{"formula": "Si2CN4", "sg": "Aea2", "case": "N-site B, lattice site of multiplicity 8 and Wyckoff letter b, bonded to 1 C, bond lengths averaging 1.21 Å", "xc": "G0W0 from r²SCAN + r²SCAN relaxation energies", "remark": "the carriers may be the host's own; a charge may not be stable; the host's gap may be too narrow; not converged with the cell's size; not checked against measurements", "double acceptor level (2-/-) above E_v [eV]": 5.62}
{"formula": "dissociative electron attachment to gas-phase NbCl5(CO) yielding NbCl4(CO)⁻ + Cl", "xc": "r²SCAN-D4//ωB97X-D3(BJ)", "remark": "not checked against measurements", "thermochemical threshold at 0 K [eV]": -0.06}
{"formula": "amorphous InGaZnO4 surface with an OH density of 6.9 nm⁻²", "case": "reaction MoO2Cl2 → MoO2Cl* + Cl*, lateral cell area: 1.16 nm²", "xc": "optB88-vdW//r²SCAN+rVV10", "remark": "not checked against measurements; one patch of a glass that a learned potential made; the slab has a lower form", "ΔE_rxn (separated reactants → adsorbed products) [eV]": -2.21}
{"formula": "aqueous species Ru(C6H4N3)(H2O)5⁺", "case": "octahedral, singlet, ligand bound by 1 ring N; ligand, in any protonation state: benzotriazole", "xc": "ωB97M-V/SMD//B3LYP-D4 with no outer waters", "IAO-derived charge on the ruthenium atom [e]": 0.89, "intrinsic atomic orbital charge on the benzotriazole ligand [e]": -0.62, "IAO charge per coordinated H2O (avg.) [e]": 0.15, "IAO charge on the most positive H [e]": 0.435}
{"formula": "clean Ir(111)", "case": "surface Ir atom (bonded to H and 9 Ir; level with the adsorbate-free surface's top heavy atom; one of 4 alike) beside reacted H2S (split into S (on Ir) and 2 × H (on Ir)), coverage 0.98 × 10¹⁴ cm⁻²", "xc": "PBEsol ΔSCF on r²SCAN+rVV10 geometries", "remark": "other products may be lower", "Ir 4f7/2 core-level binding energy relative to E_F (calibrated against one experimental peak) [eV]": 60.36, "ΔE_B(Ir 4f7/2) relative to the substrate line [eV]": -0.44}
{"formula": "a-Al2O3/a-InGa3Zn2O8 interface with a nearby oxygen vacancy", "case": "depth in a-Al2O3 = 0.7 Å, relative to interface 1", "xc": "HSE06", "remark": "one site in one model; one charge is only metastable; this method missed its lab check", "thermodynamic charge-state transition energy (+1/0) measured from the valence band top of amorphous InGa3Zn2O8 [eV]": 3.34}
{"formula": "bixbyite In2O3", "case": "interstitial O, net spin moment: 0 μB for charge +2, 1 μB for charge +1, metastable defect configuration for charge +2", "xc": "r2SCAN", "remark": "one vibration describes it poorly; one charge would lose its carrier to a band; such values missed their lab check", "effective phonon frequency ħΩ for charge state +2 in the +2/+1 configuration coordinate diagram [meV]": 44, "effective phonon frequency ħΩ for charge state +1 in the +2/+1 configuration coordinate diagram [meV]": 29}
{"formula": "gas-phase reaction ReH(CO)5 → Re(CO)5 + H", "xc": "CCSD(T)//PBE0-D3(BJ)", "remark": "not checked against measurements", "bond strength as the dissociation enthalpy at T = 298 K [kJ mol⁻¹]": 314.8}
{"formula": "the aqueous cleavage of the Si-N bond of Si(NH2)3-NHBH2 (a cluster model of SiBN) by acid hydrolysis with H3O⁺", "case": "3 further explicit waters, etchant at 1 mol/L, associative path", "xc": "ωB97M-V/SMD//B3LYP-D4", "remark": "this method missed its lab check", "ΔE(IM3, adduct) relative to separated reactants [kJ mol⁻¹]": -198.8, "electronic energy of the fourth transition state relative to the separated reactants (Si-N breaks and 3 H transfers) [kJ/mol]": -65.9, "E_el(product complex) − E_el(separated reactants) [kJ mol⁻¹]": -206.5}
{"formula": "aqueous species Al(C6H5O3)(H2O)4²⁺", "case": "octahedral, singlet, ligand bound by 1 carbonyl O and 1 phenolic O; ligand, in any protonation state: maltolate", "xc": "ωB97M-V/SMD//B3LYP-D4 with 12 explicit outer waters", "net IAO charge on the outer-sphere waters [e]": 0.57}
{"formula": "substrate-free ZrO2 film 8 cation layers thick, cut parallel to the (011) plane of the monoclinic P21/c crystal", "case": "ε_∥ = +1.5% (biaxial), no surface passivation", "xc": "r²SCAN+rVV10", "remark": "not checked against measurements; the k-mesh can miss a band edge", "two-surface average ionization energy (IE) [eV]": 6.22, "EA (average of both surfaces) [eV]": 2.15, "calculated energy band gap (counting any surface states) [eV]": 4.07}
{"formula": "hydroxylated α-Al2O3(0001) slab carrying 15.3 bridging OH groups per square nanometer of surface", "case": "surface O atom (bonded to 2 Al, and to Al of the adsorbate; accepting an H bond from O; level with the adsorbate-free surface's top heavy atom; one of 2 alike) beside the adsorbed product of the step O-H* + O-AlMe(OiPr)* → (O)2Al(OiPr)* + CH4 (earlier: AlMe2(OiPr) monomer binds at O-H and loses Me as CH4), coverage 0.73 × 10¹⁴ cm⁻²", "xc": "HSE06 ΔSCF on r²SCAN+rVV10 geometries", "remark": "its lab check passed, but had no case like this; the product may have lower forms", "O 1s core-level binding energy (CLBE, from the surface's pre-adsorption vacuum level, aligned to one measured peak) [eV]": 533.90, "ΔE_B(O 1s) relative to the substrate line [eV]": -0.25}